DFT results

Al2PdIr2FeTi2 (space group P-4m2), -2% biaxial strain in the (001) plane / LAK / density of states N(E) averaged over approximately EF ± 0.2 eV: 0.377 states/eV per atom / electron spin polarization in an energy window around EF: 27.15 % / maximum local spin moment: 1.778 Bohr magnetons
Ag3Pd2Mg (space group P6/mmm) / r²SCAN+SOC / density of states N(E) averaged over approximately EF ± 0.2 eV: 0.284 states/eV per atom
K2FBr (space group R-3m) / GGA-PBEsol / enthalpy of formation: -2.22 eV/atom
Zr2RuIn (space group P4/mmm), at 4 GPa / HSE / density of states N(E) averaged over approximately EF ± 0.2 eV: 0.584 states/eV per atom / mean carrier speed at the Fermi energy: 3.410 10⁵ m/s
AlHg3La (space group I4mm), +1% biaxial strain in the (001) plane, other dimensions held / WC / calculated band gap: 0.00 eV
LaAcK2Se4 (space group P2/m) / GGA-PBEsol / volume: 32.4 A^3/atom
HgP2 (space group P-3m1) / SOGGA (remark: doubtful: it includes the strain energy of another functional's geometry) / enthalpy of formation: 0.07 eV/atom
antiperovskite PbSr3O / HSE (remark: without LO-TO splitting) / highest optical phonon frequency at Γ: 236 cm^-1
Ru6NbTi (space group P4/mmm) / r²SCAN / density of states N(E) averaged over approximately EF ± 0.2 eV: 1.142 states/eV per atom
PtTiTe4 (space group P-3m1) / HSE06+D3(BJ) / volume: 24.4 A^3/atom
AlSn2MgSr (space group I-4m2) / r²SCAN / mass per unit volume: 4.609 g cm⁻³ / mean nearest-neighbor separation: 3.002 Å / cell length a: 4.535 Å / c-axis lattice parameter: 13.19 Å / average Sn-site bond length (5 nearest neighbors): 2.910 Å
ZnSr2O3 (space group Imm2) / HSE / enthalpy of formation: -2.29 eV/atom
Ga3Al2As4Sb (space group R3m) / GGA-PBEsol / elastic constant C44: 33.22 GPa / Poisson's ratio (Voigt–Reuss–Hill average): 0.261 / empirically predicted hardness HV: 5.553 GPa / isotropic aggregate VP: 4.894 km s⁻¹ / shear sound speed (polycrystalline): 2.784 km s⁻¹ / θD from the mean sound velocity: 319.6 K
Al2CuCo3 (space group P4mm) / optB88-vdW / magnetic moment: 0.40 μB per atom
Ga2NiFe5 (space group I4/mmm), -3% biaxial strain in the (100) plane / r²SCAN / density of states N(E) averaged over approximately EF ± 0.2 eV: 0.512 states/eV per atom / electron spin polarization in an energy window around EF: -61.40 % / maximum local spin moment: 2.645 Bohr magnetons / E_strained − E_unstrained: 26.69 meV atom⁻¹ / average in-plane stress (σxx + σyy)/2 (tensile > 0): -12.58 GPa
AlCuNiHf (space group Imm2) / r²SCAN / volume: 14.2 A^3/atom